DFT (r2SCAN) run on polar orthorhombic (Pca21) Hf0.5Zr0.5O2 with uncompensated vacancies on 1.56% of the O sites, (111) film at -2% biaxial strain, one quasi-random Hf16Zr16O63 cell, single domain, axis 1 the long one and 3 along the polarization as counted from fluorite (remark: not checked against measurements) finished: piezoelectric coefficient e33 = -1.92 C/m², piezoelectric coefficient e31 = -1.38 C/m², piezoelectric coefficient e32 = -1.71 C/m², piezoelectric coefficient e15 = -0.19 C/m², piezoelectric coefficient e24 = 0.73 C/m²
B2GP-PLYP-D3(BJ)//ωB97X-D3(BJ) run on gaseous WCp2, name: bis(cyclopentadienyl)tungsten (remark: the singlet is spin-contaminated, so the true gap is probably about twice this) finished: triplet-to-singlet electronic energy change = 0.16 eV
DFT (PBEsol) run on bixbyite In2O3 [Ia-3], N migration by the vacancy mechanism, path: the lowest for long-range travel, on O's site, paired with a vacancy of O, charge +1 (remark: not checked against measurements) finished: E_m = 1.55 eV
DFT (r2SCAN) run on H interstitial defect near the Al₂O₃–Al₀.₂₅Ga₀.₇₅N(0001) interface, 3.8 Å into the amorphous Al2O3 from interface 1, the Ga face, (0001), of Al0.25Ga0.75N against Al2O3, bonded to 1 O at charge +1, bonded to 2 Al at charge -1 (remark: one site in one model; a metastable level in HSE06; the same calculation in HSE06 missed its lab check) finished: defect transition level (0/-1) above E_V of Al₀.₂₅Ga₀.₇₅N = 0.93 eV
LAK on r2SCAN geometries run on InGaZnO₄ with an amorphous structure, In atom (bonded to 6 O; 3.92 Å from the defect) at an O vacancy (charge 0; the missing O was bonded to 1 In and 3 Zn; nearest metals Zn at 1.6 Å, In at 1.7 Å, Zn at 1.8 Å, Zn at 2.8 Å and Zn at 3.3 Å) (remark: such values missed their lab check, which had only other elements; a learned potential made the glass; includes a lasting rearrangement of the glass; the sign means little, as η is near 1) finished: ¹¹⁵In NMR quadrupolar coupling parameter C_Q = -110 MHz
ωB97M-V//r2SCAN+rVV10 run on hydroxylated m-ZrO₂(1̄11) (4.5 bridging OH nm⁻²), reaction O-H* + O-Zr(NMe2)3* → (O)2Zr(NMe2)2* + HNMe2 (later ligand exchange; following O-H* + Zr(NMe2)4 → O-Zr(NMe2)3* + HNMe2; the grafted Zr is bonded to two O of the surface), 1.33 nm² cell (remark: not checked against measurements) finished: overall reaction energy to separated products, best site found = 0.99 eV, reaction energy, final state = products on the surface before desorption = 0.73 eV
PBE0-D3(BJ)//ωB97X-D3(BJ) run on gas-phase DEA channel GaH(NH₃) + e⁻ → Ga(NH₃)⁻ (as loosely bound fragments) + H (remark: not checked against measurements) finished: 0 K thermochemical threshold energy = 2.56 eV
hybrid DFT (HSE06) run on tetragonal (P42/nmc) HfO2 with Tb on 12.5% of the cation sites and compensating vacancies on 3.12% of the O sites, stress-free, one quasi-random Hf28Tb4O62 cell (remark: not checked against measurements; the tetragonal cell is distorted, and is tetragonal only on average; the cell is held, and may deform if free) finished: average high-frequency dielectric constant ε_∞ = 4.35
ωB97M-V//ωB97X-D3(BJ) run on Ta(CF₃)Cl₄⁺ → Cl⁺ + Ta(CF₃)Cl₃ in the gas phase (remark: not checked against measurements) finished: ΔE_diss(0 K) = 7.48 eV
r2SCAN+rVV10//rev-vdW-DF2 run on HCN adsorbate on Al-terminated γ-TiAl (110) (remark: the same calculation in rev-vdW-DF2 missed its lab check; the slab's lower magnetic state isn't used) finished: energy of adsorption (negative = exothermic) = -2.63 eV, formation energy taking CH₄(g), NH₃(g) and H₂(g) as reference states = 0.96 eV
r2SCAN + Landauer transport run on the Σ9 (110) twist grain boundary in fcc Ir (remark: this method missed its lab check; may not be converged) finished: AR = 0.548 fΩ m², mean probability of electron backscattering at the interface = 52.4 %, G/A (Landauer) = 0.9563 ×10¹⁵ S/m²
B2GP-PLYP-D3(BJ)//ωB97X-D3(BJ) run on H⁻ formation from gaseous AlH₂(SH) by electron-induced ion-pair dissociation, leaving AlH(SH)⁺ (remark: not checked against measurements) finished: 0 K thermochemical threshold energy = 10.06 eV